Computed values

## monoclinic Ti2SiGe [No. 12], -3.6% biaxial strain parallel to (001)
DFT (PBEsol) results
density of states N(E) averaged over approximately E_F ± 0.2 eV: 0.490 states/eV per atom
average v_F: 3.497 10⁵ m/s
strain energy per atom: 27.02 meV atom⁻¹
average in-plane stress (σ_xx + σ_yy)/2 (tensile > 0): -8.626 GPa

## SrTaNb2O6 [Amm2]
DFT (PBEsol) results
density of states N(E) averaged over approximately E_F ± 0.2 eV: 0.325 states/eV per atom

## B1 cadmium selenide
DFT (PBE) results
remark: doubtful
density of states N(E) averaged over approximately E_F ± 0.2 eV: 0.170 states/eV per atom

## face-centered cubic technetium
DFT (r2SCAN) results
density of states N(E) averaged over approximately E_F ± 0.2 eV: 1.034 states/eV per atom
average v_F: 7.106 10⁵ m/s
Hill-averaged shear modulus G_H: 141.9 GPa
polycrystalline Young's modulus (Hill): 371.2 GPa
second-order elastic constant C11: 455.9 GPa
second-order elastic constant C12: 255.2 GPa
lab value: Tc (hcp, P63/mmc): shear modulus = 124 GPa (polycrystal, 78 K), Young's modulus = 322 GPa